formula	case	theory	remark	C_Q(¹⁷O) [MHz]
amorphous-phase InGaZnO4	O atom (bonded to 2 In and 1 Ga; 3.69 Å from the defect) at interstitial H (charge +1; as a hydroxyl; nearest metals Ga at 2.5 Å, Zn at 2.5 Å, Zn at 2.7 Å, Ga at 2.7 Å and Ga at 2.8 Å)	LAK on r²SCAN geometries	such values missed their lab check; a learned potential made the glass; includes a lasting rearrangement of the glass	3.74